Computed values

Compound  System  Functional  Remark  Result
bare TiN(100)  reaction Ru(acac)2(CO)2 → C12H13O6Ru* + H* (by C-H scission, with the H going to the surface's N; Ru(acac)2(CO)2 = bis(acetylacetonato)dicarbonylruthenium) at a full inhibitor layer of butanethiol (bound by BuSH → C4H9S* + ½ H2; 5.6 per nm²), 1.78 nm² cell  r2SCAN+rVV10  not checked against measurements; from a constrained structure, not a true saddle; the inhibitors move aside, over an unknown barrier; the reference layer relaxed to a lower form  transition-state energy (relative to the separated reactants) 5.06 eV; activation barrier (from the adsorbed state) 5.53 eV; shift of the transition-state energy by the inhibitor (inhibited less uninhibited surface, each at its best site) 7.30 eV
a-HfO2 (6.7 OH/nm²)  reaction Hf(NMe2)4 → HfC8H24N4(H)* (in which the surface's O-H bond parts, with what it took from the surface in brackets; Hf(NMe2)4 = tetrakis(dimethylamido)hafnium) at a full inhibitor layer of benzoic acid (bound by PhCOOH + OH* → C7H5O2* + H2O; 5.0 per nm²), surface cell area 1.19 nm², p = 10 Pa  transition-state theory on optB88-vdW//r2SCAN+rVV10  not checked against measurements; a surface atom is drawn up, over an unknown barrier; from a constrained structure, not a true saddle; one patch of a glass that a learned potential made; the final products' energy is unknown; with estimated vibrations  log10 of the net rate per site in s⁻¹, ignoring competing reactions (150 °C) -40.3; log10 of the net rate per site in s⁻¹, ignoring competing reactions (250 °C) -33.6; log10 of the net rate per site in s⁻¹, ignoring competing reactions (350 °C) -29.1
clean tungsten (110) surface  reaction WCl5 → WCl4* + Cl* at a full inhibitor layer of butanethiol (bound by BuSH → C4H9S* + ½ H2; 6.1 per nm²), surface cell area 1.48 nm², p = 10 Pa  transition-state theory on r2SCAN+rVV10  not checked against measurements; from a constrained structure, not a true saddle; the adsorbed precursor is ionized, so this holds only at about one per cell; the inhibitors move aside, over an unknown barrier; the product can fall back, so it assumes a further step that takes 1 s; the top may be a constrained point on the way into the layer; with estimated vibrations  log10 of the net rate per site in s⁻¹, ignoring competing reactions (250 °C) -20.1; log10 of the net rate per site in s⁻¹, ignoring competing reactions (400 °C) -16.4; log10 of the net rate per site in s⁻¹, ignoring competing reactions (550 °C) -15.9
Si0.5Ge0.5(100)(2×1) at 1 ML H coverage (one H on each dimer atom)  tricarbonyl(2,3-dimethylbutadiene)ruthenium adsorbed, lateral cell area: 1.22 nm²  r2SCAN+rVV10  not checked against measurements; one random arrangement of the alloy  molecular adsorption energy (negative if bound) -0.57 eV
clean cobalt (0001) surface  reaction [C4H10O3P]* + Ru(tmm)(CO)3 → [C4H10O3P]Ru(tmm)(CO)2* + CO (Ru(tmm)(CO)3 = tricarbonyl(trimethylenemethane)ruthenium) at a full inhibitor layer of butylphosphonic acid (bound by BuPO3H2 → PC4H10O3* + ½ H2; 5.4 per nm²), less one molecule per cell,, lateral cell area: 1.47 nm²  r2SCAN+rVV10  an unconfirmed saddle  Bader charge of the reacting O atom at the transition state -1.47 e; Bader charge of the reacting Ru atom at the transition state 0.92 e; Bader charge of the reacting C atom at the transition state 0.48 e
clean ruthenium (0001) surface  reaction Hf(MeCp)2Me2 → Hf(MeCp)2Me* + Me* (Hf(MeCp)2Me2 = dimethylbis(methylcyclopentadienyl)hafnium), lateral cell area: 1.57 nm²  RPBE//r2SCAN+rVV10  not checked against measurements; other bonds change too  reaction energy (from the separated reactants to the adsorbed products, with the surface annealed) -0.40 eV
amorphous Si3N4 with 4.3 NH2 and 4.3 NH per nm², carrying the product of Ru(PhEt)(Et-chd) → Ru(PhEt)* + Et-chd  reaction Ru(PhEt)* + H2 → RuH(PhEt·H)*, lateral cell area: 1.16 nm²  r2SCAN+rVV10  not checked against measurements; its edge-sharing tetrahedra may be unusually reactive; one patch of a glass that a learned potential made; the path runs on past a lower product; the precursor's own reaction is doubtful; the reference surface relaxed to a lower form; the slab has a lower form; the surface rearranged as it relaxed  reaction energy (from the separated reactants to the adsorbed products) -1.05 eV
bare Cu(100)  reaction Ru(tmm)(CO)3 → Ru(tmm)(CO)2* + CO* (Ru(tmm)(CO)3 = tricarbonyl(trimethylenemethane)ruthenium) at a full inhibitor layer of butanethiol (bound by BuSH → C4H9S* + ½ H2; 5.9 per nm²), 1.01 nm² cell, gas at 10 Pa  transition-state theory on optB88-vdW//r2SCAN+rVV10  not checked against measurements; a higher saddle may lie on the way; a surface atom is drawn up, over an unknown barrier; an unconfirmed saddle; with estimated vibrations  Arrhenius activation energy of the reaction from the adsorbed state (250 °C) 2.68 eV; log10 of the rate constant of the reaction from the adsorbed state in s⁻¹ (250 °C) -13.1; log10 of the forward rate per site in s⁻¹, ignoring the reverse reaction (250 °C) -22.9